{"formula": "half-Heusler NiMnAs", "case": "(1 1 0) surface plane, film 4.0 angstroms in thickness", "xc": "DFT-PBE", "net moment [μB/atom]": 1.39}
{"formula": "ordered Si1.5Ge1.5N4", "sg": "R-3m", "xc": "SevenNet-0 (machine-learned potential)", "volume [Å³/atom]": 9.3}